DFT results

monoclinic CsNbSBr4 in C2 by QSGW => E_g^dir (QSGW) 4.54 eV